Computed values

r2SCAN meta-GGA predicts that Au1 In1 Th1 (F-43m) has a volume of 27.3 Å³/atom.

GW (G₀W₀@r2SCAN) predicts that NaAgF4 (I4/mcm) (start: r²SCAN) has a calculated band gap of 5.08 eV.

r2SCAN meta-GGA predicts that the (001) surface of CsBaTa2O6F (P4/mmm) has a surface energy of 0.28 J/m2.

r2SCAN meta-GGA gives In1 Nb1 Re1 Ta1(001) surface (P4/nmm) a work function of 3.81 eV.

r2SCAN meta-GGA gives Y2Os2O7 (Fd-3m) a volume of 12.0 Å³/atom.

r2SCAN meta-GGA gives Hf7 N8 (P-1) a density of 12.39 g/cm³, an energy above competing phases of -5 meV/atom, a cohesive energy of 7.43 eV/atom and a states at Fermi level of 0.20 per eV per atom.

HSE06 hybrid DFT predicts that H12 N6 O21 (C2) has a calculated least direct gap of 5.25 eV.

DFT (PBEsol) predicts that WMn2Zn (Fm-3m) has a shear modulus of 100 GPa and a Young's modulus of 265 GPa.